DFT results

DFT (r2SCAN) predicts that Ca2PbCl6 in P-31m has a theoretical band gap of 4.46 eV.